Simulation summary

According to SCAN+rVV10, CsRbAgSb (P2$_{1}$/m, No. 11) has a hole effective mass (harmonic mean over directions) of 1.668 m0.